Crystal	Space group	System	Theory	Remark	Result
Si(100)-(2×1) with OH-Si-Si-H dimers, all oriented the same way along the row	-	reaction O-H* + Hf(NEtMe)4 → O-Hf(NEtMe)3* + HNEtMe (first ligand exchange), slab model with a 1.18 nm² lateral cell	r2SCAN+rVV10	not checked against measurements	reaction energy ΔE, separated reactants → separated products -1.58 eV; reaction energy at the most stable site found, from separated reactants to separated products -1.75 eV; ΔE_rxn from the separated reactants to the adsorbed products, prior to desorption -2.32 eV; energy cost of desorbing the gaseous product from the surface 0.74 eV
amorphous InGaZnO4 (cooled at 3 K/ps)	-	O atom (bonded to 1 In, 1 Ga and 1 Zn; 2.88 Å from the defect) at an O vacancy holding two H (charge +2; as one H on metal and a hydroxyl; the missing O was bonded to 2 In, 1 Ga and 1 Zn; nearest metals Ga at 1.9 Å, Zn at 2.1 Å, In at 2.3 Å, In at 2.5 Å and Zn at 3.3 Å)	LAK on r2SCAN geometries	such values missed their lab check; a learned potential made the glass; the sign means little, as η is near 1	oxygen-17 quadrupolar coupling C_Q 5.03 MHz
heavily bismuth-doped SiGe (F-43m, 1.5×10²¹ dopant atoms/cm³ on 6.25% of the germanium sites)	-	neutral dopants arranged periodically in an ordered alloy, fixed undoped r2SCAN cell, without spin-orbit interaction	TASK on r2SCAN geometries	not checked against measurements; the Fermi level is uncertain; the sampled k-points may miss some valleys	EF − EC 0.391 eV
(010) surface of fluorinated β-Ga2O3, 11.6 F atoms/nm²	-	reaction Ga* + 3 F* + 3 HNMe2(g) → Ga vacancy + Ga(NMe2)3(g) + 3 HF(g) at a top Ga atom (originally bonded to 3 F and 2 O), periodic surface cell, 1.37 nm² in area	r2SCAN+rVV10	this method missed its lab check on which materials etch; the surface is metastable, as it has a lower form	overall energy of reaction per atom etched 6.48 eV
a free-standing (010) film of 6 cation layers cut from monoclinic (P21/c) HfO2	-	at +1.5% biaxial strain, bare	r2SCAN+rVV10	not checked against measurements; the k-mesh can miss a band edge	average bulk-based EA of the two surfaces 3.65 eV
amorphous In-Ga-Zn oxide (In:Ga:Zn = 10:1:1)	-	O atom (bonded to 4 In; 2.75 Å from the defect) at interstitial H (charge +1; as a hydroxyl; nearest metals Ga at 2.4 Å, In at 2.6 Å, In at 2.9 Å, In at 3.1 Å and In at 3.3 Å)	LAK on r2SCAN geometries	such values missed their lab check; a learned potential made the glass; includes a lasting rearrangement of the glass	oxygen-17 quadrupolar coupling C_Q 0.85 MHz
4H-SiC	-	N(C)-N(i) pair, 4H polytype, charge +1, spin 1/2, on the quasi-cubic site of C, about Cs symmetry, nucleus: C with 4 Si at 1.85 to 1.89 Å, 2.77 Å from the atom with the most spin, mean of 2 alike	hybrid DFT (HSE06)	-	isotropic ¹³C hyperfine coupling constant 16.0 MHz; dipolar part of the ¹³C hyperfine interaction, (A∥ − A_iso)/2 2.69 MHz; atomic spin population (Voronoi partitioning) 0.025 electrons; site-projected net spin of s character (PAW sphere) 0.003 electrons; PAW-sphere p spin population of the atom 0.012 electrons
H3PO4-assisted hydrolysis of the Si–N bond in the SiCN cluster model Si(NH2)3-NHSi(CH3)3 in aqueous solution	-	extra explicit waters: 3, etchant: 1 M, mechanism: associative, path: alternative to the lowest found	PBE0-D3(BJ)/SMD//B3LYP-D4	this method missed its lab check; ωB97M-V's Si-N barriers are far below those from measured etch rates	Gibbs free energy of activation ΔG‡ at 25 °C for the greatest climb from the reactants or any previously reached minimum 94.2 kJ mol⁻¹
CH3Br adsorbed on Si-terminated Mo3Si(110)	-	-	rev-vdW-DF2	this method missed its lab check on binding energies	adsorption Gibbs free energy ΔG_ads(T, p) at T = 200 °C and p = 10 Pa, harmonic approximation 0.52 eV; adsorption Gibbs free energy ΔG_ads(T, p) at T = 300 °C and p = 10 Pa, harmonic approximation 0.74 eV; adsorption Gibbs free energy ΔG_ads(T, p) at T = 400 °C and p = 10 Pa, harmonic approximation 0.96 eV
wurtzite GaN with 16.7% La on the cation sublattice	-	(0001) film, 0% biaxial strain, Ga40La8N48 SQS cell, homogeneous polarization switching via the h-BN-like structure	r2SCAN+rVV10	not checked against measurements	ferroelectric switching barrier 448.9 meV per formula unit; energy offset of the reversed-polarization state from the starting state, without dopant migration 10.1 meV per formula unit; ½ΔP on switching, c-axis component 120.3 μC/cm2
amorphous gallium-zinc oxide (1:2 Ga:Zn)	-	Zn atom (bonded to 4 O; 2.37 Å from the defect) at interstitial H (charge -1; as a hydroxyl; nearest metals Zn at 2.4 Å, Ga at 2.4 Å, Zn at 2.4 Å, Zn at 2.7 Å and Zn at 2.7 Å)	DFT (r2SCAN)	such values missed their lab check; a learned potential made the glass; metals trap two of the electrons, and in HSE06 such forms are almost never as stable as charge +1	C_Q(⁶⁷Zn) 33.1 MHz; asymmetry parameter of the nuclear quadrupole interaction 0.78
reaction CH3OH* → CH3* + OH* on Rh(111) precovered with 1.9 acac per nm²	-	1.57 nm² cell, acac: acetylacetonate	rev-vdW-DF2	not checked against measurements	ΔE_rxn (species adsorbed separately) -0.03 eV
SiCl2F2 adsorbed on Si-terminated tetragonal WSi2(112)	-	-	detailed balance with unit sticking on rev-vdW-DF2	this method missed its lab check on binding energies	log10 of the desorption rate constant in s⁻¹ at 200 °C 13.1; log10 of the desorption rate constant in s⁻¹ at 300 °C 13.6; log10 of the desorption rate constant in s⁻¹ at 400 °C 13.8
dissociative ionization of gaseous TaH2F2 into TaHF2 + H⁺ + 2 e⁻ by electron impact	-	-	PBE0-D3(BJ)//ωB97X-D3(BJ)	not checked against measurements; a ground state's spin is unsure	Eth (thermochemical, 0 K) 16.57 eV
reaction Hdmap* → dmap* + H* on Ni/Si-terminated NiSi(010) (axes b < a < c)	-	Hdmap: 1-dimethylamino-2-propanol, dmap: 1-dimethylamino-2-propoxide	RPBE//rev-vdW-DF2	not checked against measurements	ΔE_rxn (species adsorbed separately) -1.05 eV
amorphous TiO2 with 4.1 OH per nm²	-	reaction [C2H3O2]* + Ru(tmm)(CO)3 → [C2H3O2]Ru(tmm)(CO)2* + CO (Ru(tmm)(CO)3 = tricarbonyl(trimethylenemethane)ruthenium) at a full inhibitor layer of acetic acid (bound by AcOH + OH* → C2H3O2* + H2O; 4.1 per nm²), less one molecule per cell,, 1.46 nm² cell	optB88-vdW//r2SCAN+rVV10	not checked against measurements; an unconfirmed saddle; one patch of a glass that a learned potential made	transition-state energy relative to the separated reactants 1.00 eV; activation energy from the adsorbed state 1.98 eV
uncovered TiN(100) vs. amorphous Si3N4 functionalized with NH2 at 4.3/nm² and NH at 4.3/nm²	-	initial uptake of (2,4-dimethylpentadienyl)(ethylcyclopentadienyl)ruthenium after the inhibitor aniline (100 Pa; a full layer wherever it stays), 10 Pa precursor partial pressure	transition-state theory on rev-vdW-DF2//r2SCAN+rVV10 (no better than guessing on published processes)	this method missed its lab check on sticking probabilities; first steps on ideal surfaces, not a film's selectivity; one patch of a glass that a learned potential made; the slab has a lower form; this approach missed its lab check on selectivity; uptake on Si3N4 may be too low; uptake on TiN(100) is rough	log10 of the uptake rate on TiN(100) over that on Si3N4 at 250 °C -41.7; log10 of the uptake rate on TiN(100) over that on Si3N4 at 350 °C -35.9
amorphous indium-gallium oxide (1:1 In:Ga)	-	36 Ga atoms, quenched, defect-free, sample ID 4	DFT (r2SCAN)	not checked against measurements; a learned potential made the glass	std dev of initial-state ΔBE(Ga 1s) over atomic sites 0.23 eV; lowest initial-state Ga 1s core-level shift (CLS) with respect to the mean binding energy -0.41 eV; highest initial-state Ga 1s core-level shift (CLS) with respect to the atoms' mean binding energy 0.55 eV
clean W(110) surface	-	C atom (bonded to H, 2 C and Ru, and to W of the surface; one of 2 alike) of intact adsorbed Ru(EtCp)2, adsorbed at a surface density of 0.88 × 10¹⁴ per cm²	r2SCAN+rVV10	partly dissociated, with a bond stretched by over 18%	d(C–H) 1.09 Å; shortest C–C bond length 1.47 Å; maximum C–C bond length 1.53 Å; d(C–Ru) 2.27 Å; d(C–W_surf) 2.41 Å; perpendicular height above the outermost heavy atom of the adsorbate-free substrate 2.5 Å
the reaction MoO2Cl2* + BH2* → MoO2Cl* + BH2Cl* on Mo(321)	-	-	harmonic transition-state theory on r2SCAN+rVV10//rev-vdW-DF2	the same calculation in rev-vdW-DF2 missed its lab check on barriers; only an estimate, as no saddle converged; further bonds break past the saddle	base-10 logarithm of the per-site forward rate constant in s⁻¹ at 200 °C and unit coverages -5.8; base-10 logarithm of the per-site forward rate constant in s⁻¹ at 300 °C and unit coverages -2.5; base-10 logarithm of the per-site forward rate constant in s⁻¹ at 400 °C and unit coverages -0.3; log10 kb (s⁻¹ per site, unit coverages) at 300 °C 6.7
alpha-Al2O3	R-3c	Ba on Al's site, charge -1, Ba relaxed off the site, no free-carrier scattering, averaged over directions	PBEsol (partly with r2SCAN force constants) + T-matrix and Boltzmann transport	the same calculation in r2SCAN missed its lab check on dopants that give free carriers; the defect's scattering is probably a little low	defect concentration for a 10% reduction in lattice thermal conductivity at 300 K 1.5e+19 cm⁻³; defect concentration for a 50% reduction in lattice thermal conductivity at 300 K 2.5e+20 cm⁻³
clean Si(001)-2×1, strained by +3.0% in its plane	-	reaction Sb (adatom) + Si (top layer) → Sb (top layer) + Si (adatom) (incorporation of an adatom), 2.51 nm² cell	r2SCAN+rVV10	a bare dimer is flat rather than buckled in some state; on this stretched face a flat dimer may be lower	mean length of the Sb atom's bonds to the host (as an adatom) 2.59 Å; mean length of the Sb atom's bonds to the host (in the top layer) 2.65 Å
bare Cu(111) surface against a hydroxylated ZrO2(-111) surface of the monoclinic phase, with 4.5 bridging OH per nm²	-	initial uptake of tetrakis(tert-butoxo)hafnium with no inhibitor, 10 Pa precursor partial pressure	transition-state theory on optB88-vdW//r2SCAN+rVV10 (no better than guessing on published processes)	r2SCAN+rVV10 missed its lab check on sticking probabilities; first steps on ideal surfaces, not a film's selectivity; the limits are for a further step that takes 1 s or no time; this approach missed its lab check on selectivity	lower limit of log10 of the uptake-rate ratio Cu(111)/ZrO2 at 250 °C -4.0; lower limit of log10 of the uptake-rate ratio Cu(111)/ZrO2 at 350 °C -6.5; upper bound for the uptake rate on Cu(111) relative to that on ZrO2, as log10, at 250 °C -1.0; upper bound for the uptake rate on Cu(111) relative to that on ZrO2, as log10, at 350 °C -2.1
neutral W atom interacting with a neutral Hg atom in vacuum	-	lowest-energy state found, with respect to the isolated atoms	scalar-relativistic Hartree-Fock	not checked against measurements	pair interaction energy at an interatomic distance of 0.45 Å 7794.3 eV; pair interaction energy at an interatomic distance of 0.5 Å 5448.5 eV; pair interaction energy at an interatomic distance of 0.6 Å 2785.4 eV; pair interaction energy at an interatomic distance of 0.7 Å 1542.9 eV; pair interaction energy at an interatomic distance of 0.8 Å 894.0 eV; pair interaction energy at an interatomic distance of 0.9 Å 535.9 eV